[r2SCAN+rVV10] Sr2Ag3InSb4 [P-4m2]: colour CIELAB (L*) = 74, colour CIELAB (a*) = -2, colour CIELAB (b*) = -2, colour CIELAB (C*) = 3
[r²SCAN] La2Au4Ge3Bi [P-4m2]: interband ε2 (3 eV) = 14, interband ε2 (5 eV) = 7.5
[r²SCAN] MgHfPdAu [F-43m]: plasma frequency = 5.99 eV, rms Fermi velocity = 6.96 ×10⁵ m/s, resistivity times mean free path = 9.81 ×10⁻¹⁶ Ω m²
[r²SCAN] Sr2NiZn7 [P-4m2]: formation energy = -0.19 eV/atom
[r²SCAN] Rb(H2SO4)(HSO4) [P21/c]: mean Bader charge (Rb) = 0.93 e, mean Bader charge (H) = 0.67 e, mean Bader charge (S) = 4.04 e, mean Bader charge (O) = -1.38 e
[r²SCAN] Ca3Pt2Zn4 [C2/m]: interband ε2 (0.5 eV) = 87, interband ε2 (0.75 eV) = 45, interband ε2 (1 eV) = 27, interband ε2 (1.25 eV) = 23, interband ε2 (1.5 eV) = 19, interband ε2 (2 eV) = 13
[r²SCAN] SrNi5P2 [Immm]: calculated band gap = 0.00 eV
[r²SCAN] ScMg4Zn7 [P3m1]: colour CIELAB (L*) = 88, colour CIELAB (a*) = 0.00, colour CIELAB (b*) = -1, colour CIELAB (C*) = 1